Q: What does hybrid DFT (HSE06) give for CuNb2O6 (Pbcn)?
A: The calculated smallest direct gap is 3.21 eV.